Computed values

Task: estimate the LDA result for CaF2-type Al2Pt (remark: without LO-TO splitting).
Answer: maximum zone-center phonon frequency (no LO-TO splitting) 309 1/cm

Task: estimate the PBE result for AlInN2O8 (C2).
Answer: average electron effective mass 0.65 m₀

Task: estimate the WC result for TaZrCN (P3m1).
Answer: electronic density of states near the Fermi level (within about 0.2 eV) 0.714 states/eV per atom and average Fermi velocity 2.966 10⁵ m/s

Q: What does HSE06 give for a two-dimensional crystal of GeSb2Te4?
A: The computed minimum direct energy gap is 0.738 eV.